First-principles data

Calculations on Cd3As2O8 (P-1) with HSEsol yield a transverse wave speed cT in a polycrystalline solid of 1.960 km s⁻¹ and a Debye temperature ΘD from the average sound velocity of 271.5 K.
With SG4, we obtain for Na₂Ag₂Br₃I (P4/mmm) a transverse wave speed cT in a polycrystalline solid of 1.481 km s⁻¹ and a Debye temperature ΘD from the average sound velocity of 168.1 K.
Calculations on Na2SrI4 (C2/m) with PBEsol yield a transverse wave speed cT in a polycrystalline solid of 1.133 km s⁻¹ and a Debye temperature ΘD from the average sound velocity of 111.3 K.
Calculations on Ag4PbSiS6 (Cm) with MACE-MPA-0 (machine-learned potential) yield a transverse wave speed cT in a polycrystalline solid of 1.421 km s⁻¹ and a Debye temperature ΘD from the average sound velocity of 165.8 K.
Calculations on BeCdZn3Se5 (Imm2) with PBEsol yield a transverse wave speed cT in a polycrystalline solid of 2.276 km s⁻¹ and a Debye temperature ΘD from the average sound velocity of 269.6 K.
With PET-MAD-S 1.6 (machine-learned potential), we obtain for Ti₄RuPtSi₄ (C2/m) a transverse wave speed cT in a polycrystalline solid of 3.537 km s⁻¹ and a Debye temperature ΘD from the average sound velocity of 478.1 K.
Calculations on Sc₄Ni₃PtSb₄ (P4̄3m) with PET-OMAD-S (machine-learned potential) yield a transverse wave speed cT in a polycrystalline solid of 2.836 km s⁻¹ and a Debye temperature ΘD from the average sound velocity of 351.6 K.
Calculations on Nb₃W₃Mo₃MnFe₂ (Imm2) with SevenNet-0 (machine-learned potential) yield a transverse wave speed cT in a polycrystalline solid of 1.872 km s⁻¹ and a Debye temperature ΘD from the average sound velocity of 254.5 K.